sphalerite-structure Al$_{0.67}$Sc$_{0.33}$N:(Mg,Si) with 2.08 at.% Mg and 2.08 at.% Si relative to all cations, stress-free, one quasi-random Al30Sc16SiMgN48 cell
functional: r2SCAN+rVV10
ECN of Si: 4.0
d$_{mean}$(Si), bond length: 1.788 Å
ECN of N: 3.8
d$_{mean}$(N), bond length: 1.947 Å